LDA predicts that NiAlS<sub>2</sub>(110) (space group I-42d) (7.3 Å film) has a mean density of states in a window of roughly ±0.2 eV centred on E<sub>F</sub> of 0.608 states/eV per atom, a spin polarisation near the Fermi level of -21.39 % and a maximum spin magnetic moment on a single atom of 0.809 μB.
r²SCAN gives Rb2NaRuF6 (space group Fm-3m) a mean density of states in a window of roughly ±0.4 eV centred on E<sub>F</sub> of 0.122 states/eV per atom, a spin polarisation near the Fermi level of -93.32 % and a maximum spin magnetic moment on a single atom of 0.715 μB.
MS-PBEl predicts that the (110) surface of NbFe2In (space group Fm-3m) (8.6 Å film) has a magnetization M of 0.89 μB per atom.
PBEsol gives the (11-20) surface of KIrS2 (space group P-3m1) (11.0 Å film) a calculated VBM–CBM gap of 0.41 eV.
PBEsol gives BiTeS(001) (space group C2/m) (16.9 Å film) a mean nearest-neighbour (NN) spacing of 2.630 Å, a slab thickness d between the centres of the outermost atoms of 14.12 Å and a minimum nearest-neighbour distance of 2.538 Å.
OFR2 predicts that Ba2LaRuO6 (space group R-3) (remark: not the ground state) has a calculated largest gap near E<sub>F</sub> of 0.401 eV and a calculated HOMO-LUMO energy gap ΔE<sub>HL</sub> of 0.401 eV.
PET-MAD-S 1.6 (machine-learned potential) gives Ti2TaSi2 (space group P4/mbm) a modulus of rigidity (Hill average) of 104.8 GPa, a VRH-averaged elastic modulus E of 253.4 GPa, a c<sub>11</sub> of 328.7 GPa, a c<sub>12</sub> of 81.61 GPa, a c<sub>13</sub> of 79.02 GPa and a c<sub>33</sub> of 203.5 GPa.
r²SCAN predicts that a (10-10) film of Ni<sub>2</sub>Zn<sub>2</sub>Ge (about 14 Å thick (on the ordered crystal's own axes)) has a calculated VBM–CBM gap of 0.00 eV.
PBEsol predicts that a neutral Cu-on-La antisite in La2Ir3CuAl4 (space group C222) (30-atom cell) has a mean density of states in a window of roughly ±0.4 eV centred on E<sub>F</sub> of 0.594 states/eV per atom.
r²SCAN predicts that a V<sub>W</sub><sup>0</sup> center (next to 8 W) in ordered W<sub>0.875</sub>Mo<sub>0.125</sub> (space group Im-3m) (32-atom cell, W-rich) (remark: doubtful) has a formation energy of 3.70 eV.
r2SCAN+rVV10 predicts that TaCuZn<sub>2</sub> (space group Cmmm) has a mean density of states in a window of roughly ±0.4 eV centred on E<sub>F</sub> of 0.353 states/eV per atom.
BEEF-vdW gives FePtNi<sub>2</sub>(100) (space group I4/mmm) (7.3 Å film) a work function Φ of 4.97 eV.
PBEsol gives Pd<sub>6</sub>SnTe<sub>2</sub>(10-10) (space group P-62m) (12.9 Å film) a work function Φ of 4.61 eV.
HSE06 predicts that a C<sub>i</sub><sup>0</sup> center in Zr<sub>8</sub>Ga<sub>4</sub>CN<sub>3</sub> (space group P-3m1) (48-atom cell, from the pure elements) (remark: doubtful: it includes the strain energy of another functional's geometry) has a formation energy of 2.24 eV.
PBEsol predicts that a V<sub>Au</sub><sup>0</sup> center (site 3 of 4) in Au<sub>4</sub>InSi (space group P-1) (36-atom cell) (remark: doubtful: the result may have an error that comes from the set-up or the analysis) has an average outward relaxation of the first-neighbor shell around the defect of -0.168 Å.
LDA predicts that SrIn<sub>8</sub>(100) (space group I4/mmm) (14.7 Å film) (remark: doubtful) has a mean density of states in a window of roughly ±0.2 eV centred on E<sub>F</sub> of 0.379 states/eV per atom.
r2SCAN+SOC predicts that TiTa<sub>2</sub>NbC<sub>4</sub>(110) (space group P4/mmm) (4.4 Å film) has a mean density of states in a window of roughly ±0.2 eV centred on E<sub>F</sub> of 0.381 states/eV per atom.
HSE06 predicts that a Vac<sub>V</sub><sup>0</sup> center (site 3 of 3) in V<sub>3</sub>Ta<sub>2</sub>NbC<sub>6</sub> (space group P4mm) (48-atom cell, from the pure elements) (remark: doubtful: it includes the strain energy of another functional's geometry) has a formation energy of 4.50 eV.
r2SCAN+D3(BJ) predicts that a sheet of Sn3Se2S4 (space group P-1) (2 layers) (remark: doubtful) has an electron band mass of 0.36 m0.
r2SCAN+SOC predicts that a V<sub>Pt</sub><sup>0</sup> center (next to 12 Pt) in MoPt<sub>7</sub> (space group I4/mmm) (40-atom cell, Pt-rich) (remark: doubtful: it includes the strain energy of another functional's geometry) has a formation energy of 1.05 eV.
r²SCAN predicts that Tl<sub>3</sub>SeF(010) (space group P2<sub>1</sub>/m) (8.5 Å film) has a calculated minimum vertical band gap of 2.012 eV.
PBEsol predicts that ordered Hf<sub>0.5</sub>Ti<sub>0.5</sub>C(100) (space group Pmmn) (9.5 Å film) has a work function Φ of 3.67 eV.
PBEsol predicts that a (110) film of RuPtP (about 8 Å thick) has a work function Φ of 4.90 eV.
r²SCAN predicts that Nb<sub>4</sub>RuRhAl<sub>6</sub> (space group P-3m1) has a modulus of rigidity (Hill average) of 102.4 GPa, a VRH-averaged elastic modulus E of 257.5 GPa, an energy of mixing ΔE<sub>mix</sub> (reference states: Nb<sub>2</sub>RhAl<sub>3</sub> and Nb<sub>2</sub>RuAl<sub>3</sub>, both in space group P63/mmc) of -3.095 meV atom⁻¹, a Poisson's ratio (Hill) of 0.258, a polycrystalline longitudinal elastic wave velocity v<sub>l</sub> of 6.884 km s⁻¹ and a transverse elastic wave velocity in the polycrystal of 3.934 km s⁻¹.